Computed values

clean β-Ga₂O₃(010) surface, surface Ga atom (bonded to 4 O; 0.1 Å below the adsorbate-free surface's top heavy atom; one of 2 alike) beside reacted SiHMe3 (split into C3H9Si (on O) and H (on Ga)), areal coverage of 0.73 per square nanometer
functional: PBEsol ΔSCF on r²SCAN+rVV10 geometries
remark: its lab check passed, but had no case like this; the surface is metastable, as it has a lower form; its calibration, in a metal, may not carry over; other products may be lower
binding energy Eb of the gallium 2p3/2 level with respect to the vacuum level of the surface without adsorbates (calibrated to one measured line): 1122.99 eV